DFT results

Mn2FePtNi2 (space group P4mm)
functional: DFT-PBEsol
remark: without LO-TO splitting
maximum zone-center phonon frequency (no LO-TO splitting): 274 cm^-1

Hf2Ta2C3 (space group C2/m)
functional: PET-OMAD-S (machine-learned potential)
remark: without LO-TO splitting
maximum zone-center phonon frequency (no LO-TO splitting): 683 cm^-1

BaZrP2 (space group R-3m)
functional: DFT-PBEsol
remark: without LO-TO splitting
maximum zone-center phonon frequency (no LO-TO splitting): 311 cm^-1

MgIn6Sn2 (space group P-3m1)
functional: DFT-PBEsol
remark: without LO-TO splitting
maximum zone-center phonon frequency (no LO-TO splitting): 140 cm^-1